First-principles data

Q: What does MACE-MPA-0 (machine-learned potential) give for ordered Hf₀.₄Zr₀.₆Se₂ in R3̄m?
A: The isotropic shear modulus μ (Hill approximation) is 43.21 GPa, the Young's modulus (Voigt–Reuss–Hill average) is 110.7 GPa, the C11 is 239.4 GPa, the C12 is 54.59 GPa, the C13 is 29.88 GPa and the C33 is 109.8 GPa.

Task: estimate the PET-OMat-S (machine-learned potential) result for GeSi₂N₄ in Pm (-3% biaxial strain in the (100) plane, other dimensions held).
Answer: strain energy 33.88 meV atom⁻¹ and average in-plane stress (tensile positive) -16.98 GPa

Q: What does PET-OMat-S (machine-learned potential) give for a 2D sheet of SnTiS₄ (+2% biaxial strain in its plane)?
A: The strain energy is 7.205 meV atom⁻¹ and the average in-plane stress σ2D (+ tensile, − compressive) is 1.486 N/m.

Q: What does MACE-MPA-0 (machine-learned potential) give for ordered Ga₁.₅Al₀.₅O₃ in R32 (R32 order with 38% unlike pairs)?
A: The ΔE vs. R3 order is 1.547 meV atom⁻¹.